First-principles data

Q: What does r²SCAN give for CrAg5 in Cmmm, orthorhombic?
A: The density of states within about 0.2 eV of the Fermi level is 0.289 states/eV per atom, the spin polarisation near the Fermi level is -10.79 %, the shear modulus (Hill average) is 32.67 GPa, the Young's modulus (Hill average) is 88.30 GPa, the largest spin moment on one atom is 4.138 μB and the Poisson's ratio (Hill average) is 0.351.